First-principles data

Boltzmann equation in r2SCAN predicts that Lu3Au3Sb4 in I-43d has a max/min LTC anisotropy at 300 K (DFT-r2SCAN + BTE) of 1.00, a lattice thermal conductivity along the least conductive direction at 300 K (BTE, r2SCAN) of 0.96 W/m-K, an average frequency-normalised phonon broadening at 300 K at the r2SCAN level of 1.9 % and an average lattice thermal conductivity at 300 K from the Boltzmann transport equation with r2SCAN of 0.96 W/m-K.
Boltzmann equation in r2SCAN+rVV10 predicts that Sn2Te3 in R-3m (remark: without scattering by electrons; metallic, and in good metals electrons carry most of the heat; the lattice part leaves out scattering by electrons, so may be too high) has a max/min LTC anisotropy at 300 K (DFT-r2SCAN + BTE) of 2.94, a lattice thermal conductivity along the least conductive direction at 300 K (dispersion-corrected r2SCAN) of 0.779 W/m-K and an average lattice thermal conductivity at 300 K from the Boltzmann transport equation with r2SCAN of 1.79 W/m-K.
Boltzmann equation in r2SCAN gives Zn3SeS2 in Cc a max/min LTC anisotropy at 300 K (DFT-r2SCAN + BTE) of 1.17, a lattice thermal conductivity along the least conductive direction at 300 K (BTE, r2SCAN) of 16.52 W/m-K, a r2SCAN Boltzmann-equation mean phonon linewidth relative to frequency at 300 K of 1.48 % and an average lattice thermal conductivity at 300 K from the Boltzmann transport equation with r2SCAN of 17.94 W/m-K.
Boltzmann equation in r2SCAN+rVV10 gives Ag2HgSnTe4 in I-42m (remark: without scattering by electrons) a max/min LTC anisotropy at 300 K (DFT-r2SCAN + BTE) of 1.04, a lattice thermal conductivity along the least conductive direction at 300 K (BTE, r2SCAN) of 0.67 W/m-K and a r²SCAN+rVV10 κl,avg at T = 300 K of 0.70 W/m-K.